Calculated properties

harmonic transition-state theory on r²SCAN+rVV10//rev-vdW-DF2 predicts that the reaction Ru(C2H5)Cp(CO)2* → Ru(cyclo[CCHCHCHCH])(C2H5)(CO)2* + H* on Ru(0001) (remark: the same calculation in rev-vdW-DF2 missed its lab check on barriers) has a log10(k1/s⁻¹), forward step, T = 200 °C of 13.0, a log10(k1/s⁻¹), forward step, T = 300 °C of 13.0, a log10(k1/s⁻¹), forward step, T = 400 °C of 13.0 and a log10 of the fraction of gas-phase collisions with the surface that lead to reaction at 300 °C of 0.0.
HSE06 on r²SCAN geometries predicts that a Zn atom (bonded to 4 O; 3.23 Å from the defect) at an O vacancy holding one H (charge -1; as H on metal; the missing O was bonded to 2 Ga and 2 Zn; nearest metals Ga at 1.3 Å, Zn at 1.8 Å, Zn at 2.1 Å, Zn at 3.2 Å and Zn at 3.4 Å) in amorphous Ga-Zn-O with Ga:Zn = 1:1 (remark: such values missed their lab check; a learned potential made the glass; metals trap two of the electrons, and in HSE06 such forms are almost never as stable as charge +1) has a zinc-67 quadrupolar coupling C_Q of 20.6 MHz.
ωB97M-V//ωB97X-D3(BJ) gives the gas-phase dissociation OsO2F2⁺ → OsOF2⁺ + O (remark: not checked against measurements) a fragmentation energy at 0 K of 3.76 eV.
rev-vdW-DF2 predicts that the CH3Cl* → CH3* + Cl* step on the Si-terminated RhSi(011) slab (MnP prototype, axes b < a < c) has a length of the breaking C-Cl bond in the transition state of 2.33 angstrom, a rigid-slab imaginary frequency at the first-order saddle point, given as a positive number of 368 cm^-1, a net charge on the adsorbate at the saddle point (Bader partitioning) of -0.34 e and an E_ZPE(TS) − E_ZPE(IS) of -0.07 eV.
r2SCAN gives the Te_C defect in beta-silicon carbide a QTAIM charge of the Te atom with the defect in the +2 charge state of -1.36 e and a QTAIM charge of the Te atom with the defect in the +1 charge state of -1.34 e.
r²SCAN ΔSCF on r²SCAN+rVV10 geometries predicts that a C atom (bonded to 2 H and 2 C; 3.2 Å above the adsorbate-free surface's top heavy atom) of intact adsorbed butanal on clean (100)-oriented TiN surface (adsorbate coverage of 0.86 per nm²) (remark: not checked against measurements; the hole is probably overscreened in this small cell) has a core-level C 1s binding-energy shift (relative to C bonded to 2 H and 2 C in gaseous butanal, 1.50 and 1.52 Å from its heavy neighbours, after adding the adsorbate-free surface's work function) of -3.25 eV and a final-state (screening) part of the C 1s shift (relative to C bonded to 2 H and 2 C in gaseous butanal, 1.50 and 1.52 Å from its heavy neighbours, after adding the adsorbate-free surface's work function) of -2.02 eV.
r2SCAN gives HfO2 in the polar orthorhombic Pca2_1 structure with Y replacing 6.25% and Ti replacing 3.12% of the cations, charge-balanced by vacancies on 1.56% of the O sites (fully relaxed, one Hf29Y2TiO63 special quasirandom structure (SQS), single-domain, x_1 along the long axis and x_3 along P, with P referenced to fluorite) (remark: not checked against measurements) a stiffness matrix element C44 of 86 GPa, a stiffness matrix element C55 of 78 GPa and a stiffness matrix element C66 of 120 GPa.
r²SCAN-D4//ωB97X-D3(BJ) gives the reactant complex of the gas-phase reaction Zr(N(CH3)2)4 + cyclo[NHSiH2NHSiH2] → Zr(cyclo[NSiH2NHSiH2])(N(CH3)2)3 + HN(CH3)2 (singlet; second reactant: a molecular model of a silazane ring of two Si; surface modeled: silicon nitride) (remark: not checked against measurements; a structure keeps a stray imaginary mode) an enthalpy change from the free reactants at 298 K of -68.8 kJ/mol.
HSE06 on r²SCAN geometries predicts that an O atom (bonded to 3 In and 1 Zn at 1.87 to 2.59 Å) in In-Ga-Zn oxide (amorphous, 3:1:2 metal atomic ratio) (quenched, defect-free, sample ID 1) (remark: such values missed their lab check; a learned potential made the glass) has a NQCC C_Q for ¹⁷O of 4.25 MHz.
r²SCAN+rVV10 gives Mo(CO)6(ads) on bare β-phase Mo2N(001) (intact molecule, surface coverage 0.69 nm^-2) (remark: this method missed its lab check; the surface is metastable, as it has a lower form; at best metastable, as a reacted form is lower in r2SCAN+rVV10) an E_ads (negative for stable adsorption) of -3.70 eV.
PBEsol gives oxygen-doped wurtzite AlN (6.25% of the anion sites) with 2.08% compensating cation vacancies ((0001)-oriented film, +1% biaxial strain, Al47N45O3 supercell) (remark: not checked against measurements) an a lattice parameter of 3.145 angstrom and a c-axis lattice parameter of 4.940 angstrom.
rev-vdW-DF2 predicts that the splitting of adsorbed SiH3F into adsorbed SiH3 and one fluorine adatom on the silicon-terminated (10-11) plane of hexagonal MoSi2 (remark: not checked against measurements) has a ΔE of reaction with adsorbates at infinite separation of -0.66 eV.
r2SCAN gives Mn at the Σ7 (111) twist grain boundary in fcc Cu (one solute atom per 1.16 nm²) (remark: this method missed its lab check) an E_seg at the most favorable segregation site, relative to a substitutional site in bulk Cu (negative if bound) of -0.06 eV.
ωB97M-V/C-PCM//B3LYP-D4 gives the aqueous cleavage of the Si-N bond of Si(OH)3-NHSiH3 (a cluster model of silicon nitride) by water (helped by HF) (3 further explicit waters, etchant at 1 mol/L, associative path) (remark: this method missed its lab check; the change with temperature is unreliable; ωB97M-V's Si-N barriers are far below those from measured etch rates) a log10 of the Eyring rate constant per bond (s⁻¹) at 80 °C and 1 M etchant of 3.8.
rev-vdW-DF2 predicts that loss of one H atom from adsorbed CH3CH2CHC to the surface, forming CH3CHCHC* and H*, on Si-terminated CoSi2(111) has a length of the breaking C-H bond in the transition state of 1.77 angstrom, a rigid-slab imaginary frequency at the first-order saddle point, given as a positive number of 595 cm^-1, a net charge on the adsorbate at the saddle point (Bader partitioning) of -1.19 e and an E_ZPE(TS) − E_ZPE(IS) of -0.16 eV.
r2SCAN gives the Rh_i defect in diamond cubic silicon (total magnetization (μB): 1 for q = 0, 0 for q = -1) (remark: this method missed its lab check) a (0/−) acceptor level above the valence band of 0.34 eV and a (0/−) acceptor level below the conduction band of 0.43 eV.